| crystal | case | functional | remark | core-level Li 1s binding-energy shift (relative to interstitial Li at charge +1) [eV] |
|---|---|---|---|---|
| α-quartz silicon dioxide | Li_i-Ge_Si, charge +1, atom: Li with 4 O at 1.93 to 1.98 Å and 2 Si at 2.56 to 2.59 Å, part of the defect | PBEsol ΔSCF on r²SCAN geometries | such values missed their lab check, which had only other elements | -0.13 |